Calculated properties

orthorhombic NiGe (space group Pnma), +1.12% shear strain between [001] and [010] / DFT (PBE) / mean nearest-neighbour (NN) spacing 2.356 Å / shortest Ni–neighbor distance in the first coordination shell 2.356 Å / maximum first-shell Ni–neighbour separation r_max 2.846 Å
Hg₅SSe₄ (space group R3m), +2% uniaxial strain along [0001], other dimensions held / DFT (PBEsol) / mean nearest-neighbour (NN) spacing 2.643 Å / shortest Se–neighbor distance in the first coordination shell 2.668 Å / maximum first-shell Se–neighbour separation r_max 2.691 Å
CuWO₄ (space group P1̄), +1% uniaxial strain along [010], other dimensions held / DFT (PBE) / mean nearest-neighbour (NN) spacing 1.872 Å / shortest O–neighbor distance in the first coordination shell 1.795 Å / maximum first-shell O–neighbour separation r_max 2.045 Å
TiSnS4, sheet / DFT (PBE) / mean nearest-neighbour (NN) spacing 2.485 Å / vertical distance between the top and bottom atoms 2.905 Å / lattice parameter a 3.549 Å / unit-cell parameter b 6.300 Å / average distance from the Ti site to its 6 nearest neighbors 2.469 Å
β-NiAl, +1.5% shear strain between [110] and [001] / DFT (PBEsol) / mean nearest-neighbour (NN) spacing 2.465 Å / shortest Al–neighbor distance in the first coordination shell 2.465 Å / maximum first-shell Al–neighbour separation r_max 2.500 Å
Ga₃AlAs₄ (space group P4̄m2), +2% biaxial strain in the (001) plane, other dimensions held / DFT (PBEsol) / mean nearest-neighbour (NN) spacing 2.495 Å / shortest Ga–neighbor distance in the first coordination shell 2.497 Å / maximum first-shell Ga–neighbour separation r_max 2.501 Å
Ru7Co (space group Amm2), +1% uniaxial strain along [001], other dimensions held / DFT (PBEsol) / mean nearest-neighbour (NN) spacing 2.588 Å / shortest Ru–neighbor distance in the first coordination shell 2.577 Å / maximum first-shell Ru–neighbour separation r_max 2.725 Å
KLaZr₂O₆ (space group P4/mmm), on the lattice of KLaTi2O6 / DFT (LDA) / mean nearest-neighbour (NN) spacing 2.074 Å / average distance from the Zr site to its 6 nearest neighbors 1.947 Å
SrLaCuO₄ (space group I4mm), +3% biaxial strain in the (001) plane, other dimensions held / DFT (r2SCAN) / mean nearest-neighbour (NN) spacing 2.135 Å / shortest La–neighbor distance in the first coordination shell 2.374 Å / maximum first-shell La–neighbour separation r_max 2.815 Å
HfTa₂Ge₆ (space group C222), -3% biaxial strain in the (100) plane, other dimensions held / DFT (r2SCAN) / mean nearest-neighbour (NN) spacing 2.607 Å / shortest Hf–neighbor distance in the first coordination shell 2.660 Å / maximum first-shell Hf–neighbour separation r_max 2.851 Å
VS₂, ultrathin sheet, +2.4% biaxial strain in its plane / DFT (PBEsol) / mean nearest-neighbour (NN) spacing 2.347 Å / vertical distance between the top and bottom atoms 2.894 Å / shortest V–neighbor distance in the first coordination shell 2.347 Å / maximum first-shell V–neighbour separation r_max 2.347 Å
ScZrH₄ (space group R3̄m), on the lattice of ScTiH4 / DFT (PBEsol) / mean nearest-neighbour (NN) spacing 1.955 Å / average distance from the Zr site to its 8 nearest neighbors 1.975 Å
TlGaS₂, ultrathin sheet, +2% biaxial strain in its plane / DFT (PBEsol) / mean nearest-neighbour (NN) spacing 2.483 Å / vertical distance between the top and bottom atoms 4.905 Å / shortest S–neighbor distance in the first coordination shell 2.405 Å / maximum first-shell S–neighbour separation r_max 2.561 Å
Al₄B₂N₃Sb₃ (space group P3m1), on the lattice of Al4B2N3As3 / rev-vdW-DF2 / mean nearest-neighbour (NN) spacing 2.041 Å / d_avg (Sb site to first-shell neighbours) 2.410 Å
In₂Ga₂P₃As (space group R3m), +3% uniaxial strain along [0001], other dimensions held / DFT (r2SCAN) / mean nearest-neighbour (NN) spacing 2.485 Å / shortest Ga–neighbor distance in the first coordination shell 2.411 Å / maximum first-shell Ga–neighbour separation r_max 2.489 Å
YAg2 (space group I4/mmm), +1.5% shear strain between [110] and [001] / DFT (PBE) / mean nearest-neighbour (NN) spacing 3.024 Å / shortest Y–neighbor distance in the first coordination shell 3.059 Å / maximum first-shell Y–neighbour separation r_max 3.096 Å